the elementary step HCHO* → CH2* + O* on CO-covered Mo(110) with 12.5 preadsorbed CO per nm² (1.12 nm² cell) was studied in RPBE//rev-vdW-DF2 (remark: the reactant is unbound in this method, so this means little), where its activation energy from the adsorbed reactant equals 1.00 eV. Mo-site Ru at the symmetric tilt grain boundary with (112) boundary plane and [1-10] tilt axis in C11b MoSi2 (one solute atom per 0.82 nm²) was studied in PBEsol (remark: not checked against measurements), where its ΔE_seg for the lowest-energy segregation site, bulk MoSi2 substitutional reference (negative = attractive) equals -0.30 eV.